Simulation summary

[r2SCAN] A15 V3Si (space group Pm-3n, #223), Sb in dilute solid solution (remark: it replaces Si; with a chemical potential of -1.87 eV for the replaced atom): dissolution energy from the elemental solute = -0.79 eV
[r2SCAN] IrO2 (space group P42/mnm), dilute Pd solute (remark: it replaces Ir; with a chemical potential of -0.65 eV for the replaced atom): dissolution energy from the elemental solute = 0.86 eV
[r²SCAN+rVV10] 1T-VS2, Cu in dilute solid solution (remark: it replaces V; with a chemical potential of -3.08 eV for the replaced atom): dissolution energy from the elemental solute = 0.66 eV
[r2SCAN] LaRu4Sb12 (space group Im-3), dilute Te solute (remark: it replaces Sb; with a chemical potential of -0.18 eV for the replaced atom): dissolution energy from the elemental solute = -0.75 eV
[r2SCAN] Zr2Si (space group I4/mcm, #140), dilute C_Si defect (remark: with a chemical potential of -2.48 eV for the replaced atom): dissolution energy from the elemental solute = 0.17 eV
[r2SCAN] Cr2AlC MAX phase (space group P63/mmc, #194), Ni in dilute solid solution (remark: it replaces Al; with a chemical potential of -0.51 eV for the replaced atom): dissolution energy from the elemental solute = 0.39 eV
[r2SCAN] W2C (space group P-31m, #162), dilute Ti_W defect (remark: with a chemical potential of 0.0 eV for the replaced atom): dissolution energy from the elemental solute = -2.00 eV
[r2SCAN] Pt, S in dilute solid solution (remark: it replaces Pt): dissolution energy from the elemental solute = 1.70 eV, E_sol at the solubility limit = 2.79 eV, volume difference relative to the pure host = 0.0 Å³ per solute atom, vacancy–solute binding energy at the most strongly binding neighbor site = 1.31 eV
[r2SCAN] TiSi2-type TiGe2, P in dilute solid solution (remark: it replaces Ge; with a chemical potential of 0.0 eV for the replaced atom): dissolution energy from the elemental solute = -0.49 eV
[r2SCAN] Y3Rh (space group Pnma, #62), Si in dilute solid solution (remark: it replaces Rh; with a chemical potential of -2.08 eV for the replaced atom): dissolution energy from the elemental solute = -1.73 eV
[r2SCAN] YMgCu4 (space group F-43m), dilute Al solute (remark: it replaces Cu; with a chemical potential of -0.24 eV for the replaced atom): dissolution energy from the elemental solute = -0.80 eV
[r2SCAN] Cu, Zn in dilute solid solution (remark: it replaces Cu): dissolution energy from the elemental solute = -0.28 eV, E_sol at the solubility limit = 0.02 eV, volume difference relative to the pure host = 1.7 Å³ per solute atom, vacancy–solute binding energy at the most strongly binding neighbor site = 0.09 eV
[r2SCAN] tetragonal Fe2B (space group I4/mcm, #140), dilute Nb_Fe defect (remark: with a chemical potential of -0.19 eV for the replaced atom): dissolution energy from the elemental solute = 0.69 eV
[r2SCAN] GdRu2SiC (space group Cmcm, #63), Ni in dilute solid solution (remark: it replaces Ru; with a chemical potential of -0.44 eV for the replaced atom): dissolution energy from the elemental solute = -0.31 eV
[r²SCAN+rVV10] SrCuBi (space group P63/mmc), dilute La solute (remark: it replaces Sr; with a chemical potential of -1.85 eV for the replaced atom): dissolution energy from the elemental solute = -1.53 eV
[r2SCAN] V3CP (space group Cmcm), dilute O solute on C's site (remark: with a chemical potential of -1.08 eV for the replaced atom): dissolution energy from the elemental solute = -3.45 eV
[r2SCAN] La3V2N6 (space group I4/mmm, #139), dilute B_N defect (remark: with a chemical potential of -1.93 eV for the replaced atom): dissolution energy from the elemental solute = 1.55 eV
[r2SCAN] ScV2Al20 (space group Fd-3m), dilute S solute (remark: it replaces Al; with a chemical potential of 0.0 eV for the replaced atom): dissolution energy from the elemental solute = -0.29 eV
[r2SCAN] NbO (space group Pm-3m), dilute Co solute (remark: it replaces Nb; with a chemical potential of -0.38 eV for the replaced atom): dissolution energy from the elemental solute = 1.54 eV
[r2SCAN] MnGa4 (space group Im-3m), dilute Cr solute (remark: it replaces Mn; with a chemical potential of -0.7 eV for the replaced atom): dissolution energy from the elemental solute = -0.50 eV
[r2SCAN] stannite-type Cu2HgSnS4, Si in dilute solid solution (remark: it replaces Sn; with a chemical potential of -0.51 eV for the replaced atom): dissolution energy from the elemental solute = -1.18 eV
[r2SCAN] LuPt2Si (space group Pnma, #62), Ga in dilute solid solution (remark: it replaces Si; with a chemical potential of -1.17 eV for the replaced atom): dissolution energy from the elemental solute = -0.78 eV
[r2SCAN] T1-Mo5Si3, Ag in dilute solid solution (remark: it replaces Mo; with a chemical potential of -0.31 eV for the replaced atom): dissolution energy from the elemental solute = 1.92 eV
[r2SCAN] ε1-Cu3Ge, Ir in dilute solid solution (remark: it replaces Cu; with a chemical potential of 0.0 eV for the replaced atom): dissolution energy from the elemental solute = -0.11 eV